At the PET-OMat-S (machine-learned potential) level, tetragonal Li10Zn4O9 [P42/nmc, #137] (biaxial ε∥ = +1.5%, (001) plane) shows a volume of 10.0 Å³ per atom. At the DFT-PBEsol level, orthorhombic KGaOSe [Pmm2, #25] shows an energy of formation of -1.16 eV per atom.